DFT results

trigonal InSnSb (space group P3m1, No. 156), uniaxial strain ε = +0.75% along [0001] by WC => N(E) within ~0.2 eV of EF 0.402 states/eV per atom, average vF 8.573 10⁵ m/s